monoclinic Sr4Nb5O15(40-1) [C2/m] / r2SCAN meta-GGA / surface energy γ: 1.19 J/m2
trigonal Cr3Al2Ge(01-11) [P-3m1] / r2SCAN meta-GGA / surface energy γ: 1.21 J/m2
Co3Ni4Pt [P4/mmm], (201) surface / DFT-LDA / surface energy γ: 2.44 J/m2
cubic Mg3VNiCu(331) [F-43m] / r2SCAN meta-GGA / surface energy γ: 1.39 J/m2